According to r2SCAN meta-GGA, Zr2Zn2GaSn in P-6m2, #187 has an electronic DOS in a window of about ±0.2 eV centered on the Fermi energy of 0.283 states/eV per atom, an orientationally averaged unscreened plasma frequency of 3.915 eV, an intraband plasma frequency ωp (E ∥ ab) of 2.257 eV, an intraband plasma frequency ωp (E ∥ c) of 5.982 eV, a bulk resistivity × MFP, directional mean of 20.49 10⁻¹⁶ Ω m² and an ab-plane ρ × λ of 52.06 10⁻¹⁶ Ω m².

At the TPSS level, Hf4ZnGaN2 in P-6m2 shows an electronic DOS in a window of about ±0.2 eV centered on the Fermi energy of 0.307 states/eV per atom.

According to HSE06 hybrid DFT, CrGe4 in Im-3m, #229 has an electronic DOS in a window of about ±0.2 eV centered on the Fermi energy of 0.401 states/eV per atom, a spin polarization around the Fermi energy of 39.85 %, a Hill shear modulus of 41.08 GPa, an aggregate Young's modulus Y (VRH) of 102.8 GPa, an elastic modulus C11 of 114.0 GPa and an elastic modulus C12 of 46.19 GPa.

At the HISS level, Cd4SnTe5 in I4/mmm, #139 shows an electronic DOS in a window of about ±0.2 eV centered on the Fermi energy of 0.173 states/eV per atom.

According to SCAN+rVV10, YCuSn in P63mc, #186 (lattice fixed to that of YAuSn) has an electronic DOS in a window of about ±0.2 eV centered on the Fermi energy of 0.138 states/eV per atom.

At the r2SCAN meta-GGA level, vanadium (V) in Fddd, #70 shows an electronic DOS in a window of about ±0.2 eV centered on the Fermi energy of 1.235 states/eV per atom and an average electron speed at the Fermi level of 4.027 10⁵ m/s.

At the DFT (PBEsol) level, V2WC2 in R3m, #160 shows an electronic DOS in a window of about ±0.2 eV centered on the Fermi energy of 0.661 states/eV per atom, a Hill shear modulus of 147.8 GPa, an aggregate Young's modulus Y (VRH) of 380.3 GPa, an elastic modulus C11 of 517.8 GPa, an elastic modulus C12 of 136.6 GPa and an elastic modulus C13 of 225.4 GPa.

At the DFT (PBEsol) level, WMoRu4Ir2 in Amm2, #38 shows an electronic DOS in a window of about ±0.2 eV centered on the Fermi energy of 0.638 states/eV per atom, a Hill shear modulus of 212.9 GPa, an aggregate Young's modulus Y (VRH) of 531.7 GPa, a Poisson's ratio (Hill) of 0.249, a longitudinal wave speed cL in a polycrystal of 6.325 km/s and a vt (polycrystal) of 3.658 km/s.

According to r2SCAN+SOC, SnPb3C2Ge2 in Pmm2 (-0.8% biaxial strain in the (001) plane) has an electronic DOS in a window of about ±0.2 eV centered on the Fermi energy of 0.237 states/eV per atom, an E_strained − E_unstrained of 0.901 meV atom⁻¹ and a mean in-plane normal stress in the tension-positive convention of -0.773 GPa.

According to DFT-LDA, ordered Mg0.5Cd0.5Pd in Fm-3m, #225 has an electronic DOS in a window of about ±0.2 eV centered on the Fermi energy of 0.404 states/eV per atom and an average electron speed at the Fermi level of 7.997 10⁵ m/s.

At the DFT (PBEsol) level, Nb2Fe in P-3m1, #164 (under 2.5 GPa) shows an electronic DOS in a window of about ±0.2 eV centered on the Fermi energy of 0.711 states/eV per atom.

According to r2SCAN meta-GGA, Cr3Co4Zn in R-3m, #166 has an electronic DOS in a window of about ±0.2 eV centered on the Fermi energy of 0.781 states/eV per atom, a spin polarization around the Fermi energy of 71.07 % and a largest atomic spin magnetic moment of 1.410 μB.